According to HSE06, ordered Rb0.5Li0.5HI2 (I222) (remark: without LO-TO splitting) has a highest zone-center phonon frequency of 699 cm⁻¹.
At the PET-OMAD-S (machine-learned potential) level, Pt2NbZn (P4/mmm) (constrained to the MgNbPt2 lattice) (remark: without LO-TO splitting) shows a highest zone-center phonon frequency of 203 cm⁻¹.
According to LDA, iron monoboride (P-6m2) (remark: without LO-TO splitting) has a highest zone-center phonon frequency of 660 cm⁻¹.
According to r2SCAN, In2CuAuTe4 (I-42m) (remark: without LO-TO splitting) has a highest zone-center phonon frequency of 173 cm⁻¹.
At the PBEsol level, SnRb2H6 (P-3m1) (remark: without LO-TO splitting) shows a highest zone-center phonon frequency of 1531 cm⁻¹.
According to HSE06, Pt5Mg (Cmmm) (remark: without LO-TO splitting) has a highest zone-center phonon frequency of 293 cm⁻¹.
According to HSE06, Al2GaCu2 (P-3m1) (remark: without LO-TO splitting) has a highest zone-center phonon frequency of 338 cm⁻¹.
According to r2SCAN+D3(BJ), AgMgCsSe2 (Cmme) (constrained to the CsMgAgS2 lattice) (remark: without LO-TO splitting) has a highest zone-center phonon frequency of 375 cm⁻¹.
At the PBEsol level, ordered KMgP0.5Sb0.5 (P4mm) (remark: without LO-TO splitting) shows a highest zone-center phonon frequency of 301 cm⁻¹.
According to PBEsol, CdZr3Rh2 (Fmmm) (constrained to the Rh2CdIn3 lattice) (remark: without LO-TO splitting) has a highest zone-center phonon frequency of 242 cm⁻¹.
According to PET-OMat-S (machine-learned potential), Ag2YMgSi2 (P-3m1) (remark: without LO-TO splitting) has a highest zone-center phonon frequency of 275 cm⁻¹.
At the r2SCAN level, ScCd3AlO6 (R3m) (at 8 GPa) (remark: without LO-TO splitting) shows a highest zone-center phonon frequency of 754 cm⁻¹.
At the PET-OMAD-S (machine-learned potential) level, Zn3Mg3Se5Te (P3m1) (remark: without LO-TO splitting) shows a highest zone-center phonon frequency of 317 cm⁻¹.
At the r2SCAN level, Ga2AuPt3Mg4 (C2) ((001) biaxial strain, ε = +2%) (remark: without LO-TO splitting) shows a highest zone-center phonon frequency of 280 cm⁻¹.
At the SevenNet-l3i5 (machine-learned potential) level, Bi2Au3K2Cs (R-3m) (remark: without LO-TO splitting) shows a highest zone-center phonon frequency of 160 cm⁻¹.
At the MACE-MPA-0 (machine-learned potential) level, Fe3Co2 (C2/m) (remark: without LO-TO splitting) shows a highest zone-center phonon frequency of 279 cm⁻¹.